## cubic ordered Zr3Hg0.5Zn0.5 (space group Pm-3)
r²SCAN results
formation energy per atom: -0.2 eV/atom

## tetragonal Fe2Ba2O5 (space group P4/mmm)
SCAN results
remark: not the ground state
net spin moment: 1.0 μB per atom

## Mn3FePd4 (space group P2/m)
PBEsol results
lattice constant a: 4.500 Å
unit-cell edge length b: 2.844 Å
lattice parameter c: 8.979 Å
mass density: 9.544 g/cm3
nearest-neighbor distance averaged over all atoms: 2.649 Å
lattice angle β of the conventional cell: 101.9 deg

## monoclinic SbS2 (space group C2/m), ε_biax = +3% in the (001) plane
TASK results
computed bandgap energy: 1.6 eV

## rhombohedral Al4RhRu2 (space group R-3m)
PET-OMat-S (machine-learned potential) results
formation energy per atom: -0.6 eV/atom

## rhombohedral PtSnHfSe6 (space group R3)
HSE12 results
computed bandgap energy: 1.8 eV

## orthorhombic C2Cl2FNS (space group P2_12_12_1)
HSE06+D3 results
computed smallest direct gap: 5.262 eV

## ScAu3O6 (space group P-1)
r²SCAN results
K0: 117 GPa

## Ca3V2O7 (space group I4/mmm)
PBEsol+DMFT results
largest persistent d-electron local moment in the paramagnet: 0.431 μB
highest instantaneous on-site magnetic moment of the d electrons: 1.572 μB
m*/m_band: 1.677

## rhombohedral Sb2Te3 (space group R-3m)
HSE06+D3 results
lattice constant a: 4.261 Å
lattice parameter c: 30.63 Å
mass density: 6.478 g/cm3
nearest-neighbor distance averaged over all atoms: 3.015 Å
shortest Te–neighbor distance in the first coordination shell: 2.981 Å
maximum distance from Te to its first-shell neighbors: 3.148 Å
experiment: a = 4.25, c = 30.4 Å (tetradymite type, hexagonal axes), density = 6.5 g/cm³ (rhombohedral)

## orthorhombic CoZrSi (space group Pnma)
r2SCAN+SOC results
computed bandgap energy: 0.0 eV

## tetragonal Cu2BaO2 (space group I4_1/amd), ε_biax = -3% in the (110) plane
PBEsol results
remark: doubtful: two programs disagree under PBEsol
strain-induced change in total energy: 10.89 meV atom⁻¹

## monoclinic PbPdS2Te (space group C2/m)
OFR2 results
remark: doubtful: it includes the strain energy of another functional's geometry
formation energy per atom: -0.3 eV/atom

## ScBi3Sb2Te9 (space group P3m1)
r2SCAN+D3(BJ) results
mean atomic volume: 33 A^3/atom

## trigonal LaBaNaBr6 (space group P3), ε_biax = -0.5% in the (0001) plane
HSE06 results
computed bandgap energy: 5.2 eV

## Ti4TaCrB4 (space group P3m1), on the lattice of Ti4TaCrC4
PBEsol results
D(E) averaged from about 0.2 eV below to about 0.2 eV above EF: 0.704 states/eV per atom
spin polarization near the Fermi level: 17.06 %
maximum spin magnetic moment on a single atom: 0.832 μB

## Cd3Sn2Se2Te3 (space group C2/m)
HISS results
mean atomic volume: 28 A^3/atom

## RuCoPbO6 (space group P312)
r2SCAN-L results
net spin moment: 0.1 μB per atom

## orthorhombic CFN (space group Imm2)
r2SCAN+D3(BJ) results
remark: doubtful: two programs disagree under rVV10
mean atomic volume: 16 A^3/atom

## monoclinic RhCrV2Ta2 (space group Pm)
r2SCAN+rVV10 results
mean atomic volume: 14 A^3/atom

## trigonal VTiHfTe6 (space group P3m1), ε_biax = +0.8% in the (0001) plane
LDA results
D(E) averaged from about 0.2 eV below to about 0.2 eV above EF: 0.582 states/eV per atom
spin polarization near the Fermi level: 42.58 %
maximum spin magnetic moment on a single atom: 1.321 μB

## FeB-type HfSi
PBEsol results
formation energy per atom: -0.9 eV/atom
experiment: formation enthalpy = -142 kJ/mol (298 K)

## rhombohedral La4Se3 (space group R-3m)
rev-vdW-DF2 results
formation energy per atom: -1.7 eV/atom

## trigonal RuPtF6 (space group P312)
LDA results
remark: doubtful: it includes the strain energy of another functional's geometry
formation energy per atom: -1.6 eV/atom

## Pt4In3Al (space group I4/mmm)
rev-vdW-DF2 results
computed bandgap energy: 0.0 eV

## CaCo2P2 (space group I4/mmm)
r²SCAN results
net spin moment: 0.3 μB per atom

## Zr3Se2 (space group I4/mmm), at 3 GPa
rVV10 results
computed bandgap energy: 0.0 eV

## orthorhombic Ni14CoFe (space group Amm2)
MACE-MPA-0 (machine-learned potential) results
min. optical phonon freq. at Γ (imag. as negative): 100.2 cm⁻¹

## monoclinic MgZn2Au8 (space group C2/m), using the Au8Zn2Ga cell parameters
SOGGA11 results
D(E) averaged from about 0.4 eV below to about 0.4 eV above EF: 0.264 states/eV per atom

## monoclinic NiPdPtCr (space group P2/m), ε_biax = +1.6% in the (010) plane
PBEsol results
lattice constant a: 4.593 Å
unit-cell edge length b: 2.659 Å
lattice parameter c: 4.720 Å
mass density: 12.61 g/cm3
nearest-neighbor distance averaged over all atoms: 2.654 Å
shortest Pt–neighbor distance in the first coordination shell: 2.654 Å

## rhombohedral Ga2B3NSb4 (space group R3m)
PBEsol results
mean atomic volume: 19 A^3/atom

## cubic NbCs2I6 (space group Fm-3m), ε_biax = -1.2% in the (110) plane
PBEsol results
remark: doubtful: a missing or small moment may come from starting with too little spin, or none
D(E) averaged from about 0.2 eV below to about 0.2 eV above EF: 0.947 states/eV per atom